Simulation summary

Within CCSD(T)//ωB97X-D3(BJ), the reaction of WCl6 with HI to form WCl5I and HCl in the gas phase (remark: the same calculation in ωB97M-V missed its lab check on activation energies; its basis overbinds saddles with such heavy atoms, so the barrier is probably too low) is found to have an activation enthalpy at 298 K relative to the separated reactants on the singlet surface of 114.3 kJ/mol. Within ωB97M(2)//PBE0-D3(BJ), the gas-phase reaction Ti(NiPr2)(OMe)3 → Ti(NHiPr)(OMe)3 + propene (remark: not checked against measurements) is found to have a single-step enthalpy barrier at 298 K of 281.5 kJ/mol. Within ωB97M-V//PBE0-D3(BJ), the gas-phase reaction NbEt5 + H2O → NbEt4(OH) + C2H6 (remark: not checked against measurements; the barrier from the reactants' complex may be much higher) is found to have a Δ‡H (one step, 298 K, from separated reactants) of 21.0 kJ/mol, a ΔG^‡ at 298 K, 1 bar for one step, referenced to isolated reactants of 68 kJ/mol, a ΔG^‡ at 500 K, 1 bar for one step, referenced to isolated reactants of 100 kJ/mol and a ΔG^‡ at 700 K, 1 bar for one step, referenced to isolated reactants of 132 kJ/mol. the gas-phase reaction TiCl4 + SiH4 → TiHCl3 + SiH3Cl was studied in PBE0-D3(BJ) (remark: not checked against measurements), where its Δ‡H (one step, 298 K, from separated reactants) equals 114.7 kJ/mol and its single-step activation entropy from isolated reactants at T = 298 K, p = 1 bar equals -115 J/(mol K). the gas-phase reaction Al(iPr-amd)Cl2 → Al(CH3)Cl2 + CH3CH(CH3)NC(CH3)NCHCH3 (iPr-amd: N,N'-diisopropylacetamidinate) was studied in ωB97M-V//PBE0-D3(BJ) in PySCF (remark: this method missed its lab check on main-group barriers; the saddle lies below the separated products; a bond opens before this saddle, over an unknown barrier), where its single-step activation enthalpy at 298 K equals 252.8 kJ/mol. the gas-phase reaction AlH2Br → AlH + HBr was studied in PBE0-D3(BJ) (remark: not checked against measurements; the saddle lies below the separated products), where its single-step enthalpy barrier at 298 K equals 261.9 kJ/mol and its ΔS‡ (298 K, 1 bar), one step equals 11 J/(mol K). Within PBE0-D3(BJ)//ωB97X-D3(BJ), vapor-phase SiH2 insertion into a bond of RhCl(PF3)2 producing Rh(SiH2Cl)(PF3)2 (remark: the same calculation in ωB97M-V missed its lab check on activation energies) is found to have an activation enthalpy at 298 K relative to the separated reactants on the singlet surface of -212.2 kJ/mol. Within r2SCAN-D4//ωB97X-D3(BJ), the gas-phase reaction HfCp2Cl2 + SiH3NHSiH3 → Hf(N(SiH3)2)CpCl2 + CpH (second reactant: a molecular model of an imide bridge; surface modeled: silicon nitride) (remark: not checked against measurements) is found to have an activation enthalpy at 298 K relative to the separated reactants on the singlet surface of 105.8 kJ/mol.